Computed values

Within LAK on r²SCAN geometries, a Ga atom (bonded to 4 O; 3.72 Å from the defect) at interstitial H (charge -1; as H on metal; nearest metals Zn at 1.8 Å, In at 1.9 Å, Ga at 2.6 Å, Zn at 2.7 Å and Ga at 3.4 Å) in a-InGaZnO₄ at a low density of 5.53 g/cm³ (remark: such values missed their lab check; a learned potential made the glass; usually not the lowest form at this charge) is found to have a quadrupole coupling C_Q of ⁷¹Ga of 14.7 MHz.